Computed values

| formula | system | functional | remark | result |
|---|---|---|---|---|
| α-cristobalite SiO2(101) terminated by 4.9 non-geminal single silanol groups per nm² | reaction O-Zr(C5H5)(NMe2)2* + H → O-Zr(C5H5)(NMe2)* + HNMe2 (ligand's removal by a hydrogen atom; following O-H* + ZrCp(NMe2)3 → O-Zr(C5H5)(NMe2)2* + HNMe2; the grafted Zr is bonded to one O of the surface), 1.63 nm² surface cell | HSE06-D3(BJ)//r2SCAN+rVV10 | not checked against measurements; other bonds change too | barrier for the back reaction of the adsorbed products 1.58 eV; overall reaction barrier, maximum energy rise from any state to a subsequent state, including product desorption 1.12 eV |
| •Si≡Si_2O centre near the interface of Si(001)/SiO2/Al:HfO2 | 0.5 Å into the Si from interface 1, the upper (001) face of Si against SiO2, total charge 0, reaction: Si• + H2 → Si-H + H | r²SCAN | one path at one site in one model; the end is hardly a minimum; the same calculation in HSE06 missed its lab check | activation energy of the reverse reaction 0.00 eV; reaction energy 0.89 eV |
| GaN(0001), with three Cl for every four top Ga atoms | etch step *GaCl + *N + HF(g) + H2O(g) → *GaCl-F + *N-H + H2O(g) (HF splitting its H-F bond over GaCl and N, with H2O as the proton's relay), four-coordinate nitrogen site, initial bond distances to gallium 1.93, 1.94, 1.95 and 1.98 Å, 1.05 nm² cell | HSE06-D3(BJ)//r2SCAN+rVV10 | not checked against measurements; a higher saddle may lie on the way; other bonds change too; the polar slab has an unscreened field; the product isn't quite the equation's; the saddle covers only a later part of the step; the saddle covers only part of the step | E_TS − E_products(ads) 0.88 eV |
| regular network In-O bond near the interface of a-InGaZnO4 with an a-Al2O3 overlayer | 3.3 Å into the amorphous InGaZnO4 from interface 2, total charge 0, reaction: In-O + HF → In-F + H-O | r2SCAN+rVV10 | one path at one site in one model; more than one step, with one saddle converged; not checked against measurements | activation energy of the reverse reaction 0.75 eV |
| As dangling bond with one As, one Ga and one In back-bond near the Al2O3/As-terminated In0.5Ga0.5As(001) interface | 1.4 Å into the In0.5Ga0.5As from interface 2, the lower As-terminated (001) face of In0.5Ga0.5As against Al2O3, total charge 0, reaction: As• + NH3 → As-NH2 + H | LC-ωPBE | one path at one site in one model; the bonds that change differ from those named; the released atom ends up bonded, not free; the products have a lower arrangement; not checked against measurements | activation energy of the reverse reaction 0.53 eV; reaction energy 0.40 eV |
| (2×1) Si0.5Ge0.5(100) with one hydrogen atom chemisorbed on each atom of the surface dimers | etch step (*Si)SiF3 + HF(g) → *SiH + SiF4(g) (HF breaking the last Si-Si back bond; once the site has reacted with 2 HF), starting coordination of the Si site: 3 F at 1.58, 1.59, 1.59 Å + 1 Si at 2.33 Å, scissile bond 2.33 Å, A_cell = 1.22 nm² | HSE06-D3(BJ)//r2SCAN+rVV10 with a ωB97M-V cluster correction | r2SCAN+rVV10 missed its lab check on barriers; may include the relief of strain in an etched pit; one random arrangement of the alloy | transition-state energy relative to the adsorbed products 3.16 eV |
| (111) face of germanium capped with hydrogen atoms | reaction SnH4(g) + H* → SnH3* + H2(g) (exchange with a surface group; the two bonds swap partners) at a surface Ge atom, 1.25 nm² surface cell | HSE06-D3(BJ)//r2SCAN+rVV10 with a CCSD(T) cluster correction | not checked against measurements; other bonds change too; the product isn't quite the equation's | barrier for the back reaction of the adsorbed products 1.56 eV |
| O-vacancy defect near the interface of an amorphous La2O3 film on amorphous SiO2 | 1.8 Å into the amorphous La2O3 from interface 1, total charge 0, reaction: the O vacancy + H2 → 2 H on its cations | r2SCAN+rVV10 | one path at one site in one model; the products have a lower arrangement; a lower spin state wasn't relaxed; not checked against measurements | activation energy of the reverse reaction 2.40 eV; reaction energy -2.21 eV |
| Ge_2O≡Ge dangling bond near the Ge(001)/Al2O3 interface | 0.3 Å into the Ge from interface 2, the lower (001) face of Ge against Al2O3, total charge 0, reaction: Ge• + HF → Ge-F + H | r²SCAN | one path at one site in one model; the released atom ends up bonded, not free; a doubtful saddle; no saddle lies above both ends; not checked against measurements | activation energy of the reverse reaction 0.22 eV |
| regular network Hf-O bond near the interface of a-InGa3Zn2O8 with an a-HfO2 overlayer | 3.0 Å into the amorphous HfO2 from interface 1, total charge 0, reaction: Hf-O + H2O → Hf-OH + H-O | r2SCAN+rVV10 | one path at one site in one model; a route with other bond changes is lower; may include a change elsewhere in the stack; the products have a lower arrangement; not checked against measurements | activation energy of the reverse reaction 0.79 eV |
| near-interface Si dangling bond with two C and one N back-bonds at nitrided SiO2 on 4H-SiC(11-20) | 0.6 Å into the 4H-SiC from interface 1, total charge +1, reaction: among the atoms of Si-H, a step that forms C-H | HISS | one path at one site in one model; a more direct path may be much lower; the end differs between HSE06 and r2SCAN; the same calculation in HSE06 missed its lab check | activation energy of the reverse reaction 0.22 eV |
| Si dangling bond backed by two O and one Si near the SiO2/Si(001) interface (model 2) | 0.9 Å into the amorphous SiO2 from interface 1, total charge +1, reaction: Si-H → bare Si + H in a nearby bond | HISS | one path at one site in one model; the same calculation in HSE06 missed its lab check | activation energy of the reverse reaction 0.70 eV |
| amorphous-phase HfO2, θ(F) = 6.7 nm⁻² | etch step *HfF4 + *O + HF(g) + HF(g) → *HfF4-F + *O-H + HF(g) (HF splitting its H-F bond over HfF4 and O, with a second HF as the proton's relay), Hf site with initial d(Hf–O) = 1.96, 2.03, 2.03 Å and d(Hf–F) = 2.16, 2.18, 2.25, 2.43 Å, 1.19 nm² supercell | ωB97M-V//r2SCAN+rVV10 | not checked against measurements; a barrierless path may exist; a higher saddle may lie on the way; one patch of a glass that a learned potential made; one site of one small amorphous model; other bonds change too; the product isn't quite the equation's; the saddle covers only a later part of the step; the saddle covers only part of the step; the saddle may be that of another motion; the surface is metastable, as it has a lower form | E_TS − E_products(ads) 0.01 eV |
| H-terminated Si(110) except at the reaction site | reaction GeH3* + H* → GeH2* + H2(g) (elimination from an adsorbed fragment; the group's H leaves with the other site's H) at two bonded surface atoms (Si-GeH3 and Si-H), 1.25 nm² surface cell | rev-vdW-DF2//r2SCAN+rVV10 | not checked against measurements; may be too high, as the path was followed without spin; the path's product lies well above the lowest | barrier for the back reaction of the adsorbed products 0.12 eV |
| a regular O atom near the interface of amorphous Al2O3 on ZnO(11-20) | 0.8 Å into the amorphous Al2O3 from interface 2, total charge +1, reaction: O-H → H on another O, sought towards the channel's middle | HISS | one path at one site in one model; the products have a lower arrangement; not checked against measurements | activation energy of the reverse reaction 1.07 eV; reaction energy 0.29 eV |
| dangling bond on a Ge atom back-bonded to two Ge and one Si, near the interface between SiO2 and unstrained Si0.25Ge0.75(001) | 0.5 Å into the Si0.25Ge0.75 from interface 2, total charge 0, reaction: Ge• + H2 → Ge-H + H | LC-ωPBE | one path at one site in one model; the released atom ends up bonded, not free; the same calculation in HSE06 missed its lab check | activation energy of the reverse reaction 1.53 eV |